Calculated properties

amorphous InGaZnO4 of low density (5.53 g/cm³), Ga atom (neighbours O at 1.85, 1.89, 1.92 and 2.04 Å; H at 1.68 Å; nearest metal In at 2.98 Å; 1.68 Å from the defect) at an O vacancy holding one H (charge +1; as H on metal; the missing O was bonded to 3 In and 1 Ga; nearest metals Ga at 1.9 Å, In at 2.3 Å, In at 2.4 Å, In at 2.5 Å and In at 3.0 Å); r²SCAN (remark: such values missed their lab check; a learned potential made the glass; the sign means little, as η is near 1); ⁷¹Ga C_Q: -11.6 MHz; quadrupolar asymmetry parameter ηQ: 0.96